DFT results

Crystal, Symmetry, System, Functional, Unit-cell edge length a [Å], b-axis lattice constant [Å], Lattice parameter c [Å], Crystallographic density Dx [g/cm3], Mean NN distance [Å], Shortest bond length from Sn to its first coordination sphere [Å]
Sn3GeSi2N8, Pm, +1.5% biaxial strain in the (001) plane, DFT-PBE, 8.409, 3.251, 8.309, 4.992, 1.850, 2.001